First-principles data

α-quartz silica (space group P3₂21), B_Si-Ge_Si associate, charge 0, spin 1/2, about C1 symmetry, nucleus: Si with 4 O at 1.61 to 1.62 Å, 4.35 Å from the atom with the most spin / r2SCAN on HSE06 geometries (remark: the isotropic part lacks core polarization) / ²⁹Si Fermi contact term 1.54 MHz / axial spin-dipolar term b of the ²⁹Si A-tensor (A∥ = a_iso + 2b) -0.14 MHz